Computed values

[DFT (PBEsol)] CaMgGe2Si2 [R3m]: N(E) within ~0.2 eV of E_F = 0.210 states/eV per atom
[WC] rhombohedral HfWCSi [R3m], under uniaxial strain of -2% in the [11̄00] direction: N(E) within ~0.2 eV of E_F = 0.465 states/eV per atom, average Fermi velocity = 3.983 10⁵ m/s
[DFT (PBE)] tetragonal CaNi₂As₂ [I4/mmm], same cell size and shape as EuNi₂As₂: N(E) within ~0.2 eV of E_F = 0.536 states/eV per atom
[DFT (PBE)] orthorhombic MnCo₂Ni [Pmm2]: N(E) within ~0.2 eV of E_F = 1.471 states/eV per atom, average Fermi velocity = 1.855 10⁵ m/s, spin polarisation of the electronic states near the Fermi level = 16.61 %, maximum site-projected spin moment = 2.244 Bohr magnetons
[DFT (r2SCAN)] tetragonal NiCuAl₂ [P4/mmm], (110)-plane biaxial strain: -4.5%: N(E) within ~0.2 eV of E_F = 0.231 states/eV per atom, average Fermi velocity = 9.153 10⁵ m/s
[GFN1-xTB (tight binding)] rhombohedral Si₃C [R3m], under 10 GPa pressure (remark: doubtful: it relaxed to a cell whose proportions differ from the given one's by over 8%): N(E) within ~0.2 eV of E_F = 0.167 states/eV per atom, average Fermi velocity = 4.175 10⁵ m/s
[DFT (r2SCAN)] orthorhombic ordered Ta₀.₆Nb₀.₄N [Amm2], (001)-plane biaxial strain: +1%: N(E) within ~0.2 eV of E_F = 0.036 states/eV per atom, strain-induced change in total energy = 5.230 meV per atom, average of the two in-plane principal stresses (tension taken as positive) = 7.620 GPa
[DFT (PBEsol)] rhombohedral Bi₂RuFeO₆ [R3]: N(E) within ~0.2 eV of E_F = 0.695 states/eV per atom, spin polarisation of the electronic states near the Fermi level = 15.14 %, maximum site-projected spin moment = 3.598 Bohr magnetons